transition-state theory on optB88-vdW//r²SCAN+rVV10 run on bare NiSi(010), in the setting Pnma, whose b is the shortest axis, reaction MoCl5 → MoCl4* + Cl*, 1.13 nm² cell, gas at 10 Pa (remark: r2SCAN+rVV10 missed its lab check on sticking probabilities; an upper limit; no saddle was found; the slab has a lower form) finished: log10 of the net rate per site in s⁻¹, ignoring competing reactions (150 °C) = 4.2, log10 of the net rate per site in s⁻¹, ignoring competing reactions (250 °C) = 4.1, log10 of the net rate per site in s⁻¹, ignoring competing reactions (350 °C) = 4.1, log10 of the net rate per site in s⁻¹, ignoring competing reactions (450 °C) = 4.1